Simulation summary

Task: estimate the PET-OMat-S (machine-learned potential) result for griceite (lithium fluoride) (+0.8% [001] uniaxial strain).
Answer: total energy per atom referenced to zero strain 0.128 meV/atom and σ (uniaxial, tension positive) 0.611 GPa

Q: What does DFT (LDA) give for PdBr2 (palladium(II) bromide) (C2/c, #15) ([001], [010] shear strain component = +2.4%)?
A: The total energy per atom referenced to zero strain is 0.290 meV/atom and the shear stress τ is 0.167 GPa.

Task: estimate the r²SCAN+rVV10 result for GeBiGa3Te7 (P3m1, #156) (+0.75% (0001) biaxial strain).
Answer: total energy per atom referenced to zero strain 0.891 meV/atom and avg. in-plane stress (+ = tension) 0.621 GPa

Q: What does DFT-PBEsol give for ordered Cd0.5Hg0.5Se0.25S0.25Te0.5 (Pmm2, #25) (-2.25% (010) biaxial strain)?
A: The total energy per atom referenced to zero strain is 7.343 meV/atom and the avg. in-plane stress (+ = tension) is -1.654 GPa.

Task: estimate the DFT (r2SCAN) result for CdZn6Se3Te4 (R3m, #160) (+2% (0001) biaxial strain).
Answer: total energy per atom referenced to zero strain 6.515 meV/atom and avg. in-plane stress (+ = tension) 1.956 GPa

Task: estimate the DFT-PBE result for In2CS (P3m1, #156) (+1% (0001) biaxial strain).
Answer: total energy per atom referenced to zero strain 2.012 meV/atom and avg. in-plane stress (+ = tension) 1.580 GPa

Task: estimate the MACE-MPA-0 (machine-learned potential) result for Mn2As (dimanganese arsenide) (P4/nmm, #129) (-2.4% [110] uniaxial strain).
Answer: total energy per atom referenced to zero strain 4.326 meV/atom and σ (uniaxial, tension positive) -4.082 GPa

Q: What does PET-OMat-S (machine-learned potential) give for Ru2Rh (Cmcm, #63) (-1.6% [100] uniaxial strain)?
A: The total energy per atom referenced to zero strain is 4.786 meV/atom and the σ (uniaxial, tension positive) is -7.099 GPa.

Q: What does PET-OMAD-S (machine-learned potential) give for Sr3P4 (Fdd2) (+1.5% uniaxial strain along [001])?
A: The total energy per atom referenced to zero strain is 1.305 meV/atom and the σ (uniaxial, tension positive) is 1.094 GPa.

Q: What does Tersoff (force field) give for 19H-SiC (P3m1) (+3% biaxial strain in the (0001) plane, other dimensions held)?
A: The total energy per atom referenced to zero strain is 32.99 meV/atom and the avg. in-plane stress (+ = tension) is 15.95 GPa.

Q: What does revPBE+D3(BJ) give for ordered In0.5Al0.5P0.5Sb0.5 (Pmm2, #25) (+2% biaxial strain parallel to (001), zero out-of-plane strain)?
A: The total energy per atom referenced to zero strain is 8.644 meV/atom and the avg. in-plane stress (+ = tension) is 2.524 GPa.

Task: estimate the PET-OMAD-S (machine-learned potential) result for LaYO3 (lanthanum yttrium oxide) (P-3m1, #164) ([11-20], [1-100] shear strain component = +1.12%).
Answer: total energy per atom referenced to zero strain 0.242 meV/atom and shear stress τ 0.497 GPa

Task: estimate the PET-OMat-S (machine-learned potential) result for SiGe (Cm) (-3% uniaxial strain along [100]).
Answer: total energy per atom referenced to zero strain 9.728 meV/atom and σ (uniaxial, tension positive) -4.383 GPa

Task: estimate the PET-MAD-S 1.6 (machine-learned potential) result for ordered Ta1.5Nb0.5O5 (Pm, #6) (+1.2% (001) biaxial strain).
Answer: total energy per atom referenced to zero strain 0.563 meV/atom and avg. in-plane stress (+ = tension) 0.417 GPa

Q: What does DFT-PBE give for a 2D slab of BiSb3Se4Te2 (in-plane ε_xx = ε_yy = -0.8%)?
A: The total energy per atom referenced to zero strain is 0.965 meV/atom and the mean in-plane 2D stress (positive = tensile) is -0.619 N/m.

Q: What does PET-OMat-S (machine-learned potential) give for Ta2O5 (tantalum pentoxide) (Pmmn, #59) (+2.25% biaxial strain parallel to (001), zero out-of-plane strain)?
A: The total energy per atom referenced to zero strain is 23.12 meV/atom and the avg. in-plane stress (+ = tension) is 11.03 GPa.

Task: estimate the PET-MAD-S 1.6 (machine-learned potential) result for arsenopyrite (iron arsenic sulfide) (-2% (100) biaxial strain).
Answer: total energy per atom referenced to zero strain 13.94 meV/atom and avg. in-plane stress (+ = tension) -8.254 GPa

Q: What does PET-OMat-S (machine-learned potential) give for ordered Cd0.2Zn0.8S0.8Se0.2 (R3m, #160) ([1-100], [0001] shear strain component = +6.75%)?
A: The total energy per atom referenced to zero strain is 7.238 meV/atom and the shear stress τ is 1.514 GPa.

Q: What does PET-OMat-S (machine-learned potential) give for Mn3AgN (P-4m2, #115) (+1% (001) biaxial strain) (remark: doubtful)?
A: The total energy per atom referenced to zero strain is 1.370 meV/atom and the avg. in-plane stress (+ = tension) is 1.686 GPa.

Q: What does EAM (force field) give for B2 NiAl (Pm-3m) (+2% uniaxial strain along [110], other dimensions held)?
A: The total energy per atom referenced to zero strain is 3.863 meV/atom and the σ (uniaxial, tension positive) is 5.315 GPa.

Q: What does DFT-PBEsol give for TiHf2O6 (C222, #21) ([100], [010] shear strain component = +1.2%)?
A: The total energy per atom referenced to zero strain is 0.163 meV/atom and the shear stress τ is 0.201 GPa.

Task: estimate the PET-OMAD-S (machine-learned potential) result for Pd4Se3S5 (R3) (+1.6% biaxial strain in the (0001) plane).
Answer: total energy per atom referenced to zero strain 3.173 meV/atom and avg. in-plane stress (+ = tension) 1.740 GPa

Q: What does DFT-PBE give for Al2AsSb (R3m) (+2% biaxial strain in the (11-20) plane)?
A: The total energy per atom referenced to zero strain is 7.602 meV/atom and the avg. in-plane stress (+ = tension) is 2.277 GPa.

Q: What does PET-OMat-S (machine-learned potential) give for Tl2LiInCl6 (P-3m1, #164) (+2% uniaxial deformation along [0001], cell otherwise fixed)?
A: The total energy per atom referenced to zero strain is 1.032 meV/atom and the σ (uniaxial, tension positive) is 0.571 GPa.